DFT-PBEsol gives tetragonal NbRh₃In₂ (P4/mmm) a volume of 15.9 Å^3/atom.
SCAN gives rhombohedral Ga₂Se₂Te (R3̄m) (+0.5% (0001) biaxial strain) a DOS near E_F (about ±0.2 eV) of 0.271 states/eV per atom.
SCAN+rVV10 gives tetragonal CoPdCu₂N (P4/mmm) (-3% (001) biaxial strain) (remark: doubtful) a DOS near E_F (about ±0.2 eV) of 0.640 states/eV per atom and a strain energy of 26.06 meV/atom.
DFT-HSE06 gives LaPb3 (R-3m) (remark: doubtful) a DOS near E_F (about ±0.4 eV) of 0.570 states/eV per atom.
DFT-PBEsol predicts that tetragonal Sr₂HgMoO₆ (I4/m) (remark: without LO-TO splitting) has a top zone-centre optical mode of 772 1/cm.
DFT-HSE06 predicts that Nb2PbC (P63/mmc) has a calculated electronic band gap of 0.00 eV.
DFT (LDA) predicts that CoRh2Ni (I-4m2) has a DOS near E_F (about ±0.2 eV) of 1.845 states/eV per atom, an average Fermi velocity of 2.346 10⁵ m/s, a DOS spin polarization near E_F of -8.07 % and a largest single-site spin moment (m_max) of 1.383 μB.
DFT-PBEsol predicts that rhombohedral CaMgSe₂ (R3m) has a lowest optical-branch frequency at the BZ center (negative for an imaginary mode) of 103.4 1/cm, a lattice thermal conductivity at 300 K, averaged over x, y and z of 4.248 W m-1 K-1, a κ_ph(300 K) perpendicular to the c axis of 4.120 W m-1 K-1, a c-axis component of the lattice thermal conductivity tensor at 300 K of 4.505 W m-1 K-1 and an average lattice thermal conductivity of the isotopically pure crystal at 300 K of 4.365 W m-1 K-1.